At the RPBE//r²SCAN+rVV10 level, the reaction Cu* + Cl* → Cu vacancy + CuCl(g) at a top Cu atom (originally bonded to 3 Cl) on CuCl(110) (cell area 1.60 nm²) (remark: not checked against measurements; the whole slab distorted, so it may not be the real surface) shows a ΔE_des of the etch product of 1.68 eV.

At the PBE0-D3(BJ) level, the gas-phase reaction Sc(dmamp)3 → Sc(dmamp)2 + dmamp (dmamp: 1-dimethylamino-2-methyl-2-propoxo) shows a Sc-O bond distance to the departing ligand in the reactant complex of 1.961 angstrom, a Sc-N bond distance to the departing ligand in the reactant complex of 2.625 angstrom, a Σ(Wiberg-Mayer bond orders) to the leaving ligand of 0.88, a Bader charge of the leaving ligand in the reactant of -0.71 e and an unrelaxed electronic dissociation energy of 574 kJ/mol.

According to r²SCAN, the midway position of the rigid shift by 1/6[112̄] across (111) in a random face-centred cubic Al₀.₉₁₇Ge₀.₀₈₃ alloy (no segregation) (remark: not checked against measurements) has a generalised stacking-fault energy (GSFE) of 163 mJ/m².

At the transition-state theory on rev-vdW-DF2//r²SCAN+rVV10 level, the reaction [C5H7O2]* + Ta(NMe2)5 → NMe2* + [C5H7O2]Ta(NMe2)4* (Ta(NMe2)5 = pentakis(dimethylamido)tantalum) at a full inhibitor layer of acetylacetone (enol) (bound by Hacac → C5H7O2* + ½ H2; 2.7 per nm²) on clean W(110) (lateral cell area 1.48 nm², under 10 Pa of gas) (remark: not checked against measurements; from a constrained structure, not a true saddle; with estimated vibrations) shows a log10[k(250 °C)/s⁻¹] for the adsorbed precursor state reacting of -42.9.

At the CCSD(T)//ωB97X-D3(BJ) level, the dissociation of MnH(CO)₂ into Mn(CO)₂ and H in the gas phase (remark: not checked against measurements; a ground state's spin is unsure; spin-contaminated) shows a bond strength (BDE, 0 K) of 2.50 eV.

According to rev-vdW-DF2, the surface reaction SiClF* → SiCl* + F* on the Si-terminated IrSi(011) surface (axes b < a < c) (remark: this method missed its lab check) has an activation barrier relative to the adsorbed reactant of 0.41 eV.

At the r²SCAN+rVV10 on r²SCAN geometries level, (111) cleavage through a layer of substitutional Mn on Cu sites in copper in Fm3̄m, cubic (4.52 Mn atoms/nm² (1 per 4 primitive surface cells), charge-neutral supercell, cleaved between atomic layers 2.06 Å apart) (remark: the same calculation in r2SCAN missed its lab check) shows a segregation energy per Mn atom from the bulk to the relaxed fracture surface (negative for an embrittler) of -0.22 eV and a relaxed (W_sep − W_sep,pure)/W_sep,pure of -4.3 %.

At the PBE0-D3(BJ) level, the gas-phase reaction Ta(NEt)(NEtMe)3 → Ta(NEt)(NEtMe)2 + NEtMe (remark: not checked against measurements) shows a bond dissociation enthalpy at 298 K of 368.1 kJ/mol and a reaction entropy at 298 K and 1 bar of 216 J/(mol K).

At the r²SCAN+rVV10 level, Pd/Ag(111) (single adatom) shows a d_min(adatom–Ag) at the lowest-energy adsorption site of 2.62 angstrom, a height h at the preferred adsorption site, above the top atom of the clean surface of 1.94 angstrom, a Bader charge in the most favourable adsorption site of -0.16 e, an unsigned Hirshfeld spin moment of the adatom in its ground-state adsorption site of 0.00 Bohr magnetons and an E(hcp) − E(fcc) of 0.032 eV.

At the transition-state theory on HSE06-D3(BJ)//r²SCAN+rVV10 level, the reaction PCl3 → PCl2* + Cl* (opening one of the surface's Si-Si bonds) on Si(100)-2×1:H, with a single H on every dimer atom (lateral cell area 1.18 nm², under 10 Pa of gas) (remark: r2SCAN+rVV10 missed its lab check on sticking probabilities; with estimated vibrations) shows a log10(net TOF / s⁻¹) at 150 °C, without competing reactions of -13.0, a log10(net TOF / s⁻¹) at 250 °C, without competing reactions of -10.5, a log10(net TOF / s⁻¹) at 350 °C, without competing reactions of -8.8 and a log10(net TOF / s⁻¹) at 450 °C, without competing reactions of -7.6.

At the transition-state theory on r²SCAN+rVV10 level, the reaction HfCp(NMe2)3 → Hf(C5H5)(NMe2)2* + NMe2* (HfCp(NMe2)3 = (cyclopentadienyl)tris(dimethylamido)hafnium) at a full inhibitor layer of bis(dimethylamino)dimethylsilane (bound by SiMe2(NMe2)2 → SiC6H17N2* + ½ H2; 1.9 per nm²) on bare Ru(0001) (1.57 nm² cell, gas at 10 Pa) (remark: not checked against measurements; a product has no bond to the surface, and might desorb; an unconfirmed saddle; the inhibitors move aside, over an unknown barrier; the product can fall back, so it assumes a further step that takes 1 s; with estimated vibrations) shows a log10(net TOF / s⁻¹) at 150 °C, without competing reactions of -31.3, a log10(net TOF / s⁻¹) at 250 °C, without competing reactions of -27.1 and a log10(net TOF / s⁻¹) at 350 °C, without competing reactions of -25.8.

According to r²SCAN on r²SCAN+rVV10 geometries, a slab model of the tetragonal ZrO₂ (112) surface (P42/nmc, free-standing, 8 cation layers) (reference cell for hkl: 3.6 × 3.6 × 5.2 Å, adsorbate loading per face: 3 NH₃ per 37 Å²) (remark: not checked against measurements; it may have no barrier to the lower form; some molecules are loosely bound and turn easily; sensitive to the arrangement of H; only metastable) has a magnitude of the vacuum-level step across the film of 0.00 eV.